DFT results

Formula	Symmetry	Method	Result
Na2NpO4	Pbam	r2SCAN+U	volume 13.6 Å³ per atom
Rb2NiPdCl6	Fm-3m	r2SCAN+U	energy above hull 51 meV/atom; density 3.80 g/cm³